formula & case & functional & remark & internuclear distance of the nitrogen-carbon bond [Å] & internuclear distance of the nitrogen-silicon bond [Å] & internuclear distance of the nitrogen-hafnium bond [Å] & height h above the top non-H atom of the adsorbate-free slab [Å] \\
\hline
(101)-oriented α-cristobalite SiO$_2$ with a single-silanol surface concentration of 4.9 × 10¹⁴ cm⁻² & N atom (in C4H15HfN2O3Si; bonded to 2 C, Si and Hf) of the adsorbed product of the step Hf-O-H* + SiH(NMe2)3 → Hf-O-SiH(NMe2)2* + HNMe2 (earlier: HfCl4 binds at O-H and loses Cl as HCl, then H2O replaces the grafted group's Cl with OH, releasing HCl (three times)), surface coverage 0.61 nm⁻² & r2SCAN+rVV10 & the product may have lower forms & 1.47 & 1.80 & 2.48 & 3.1 \\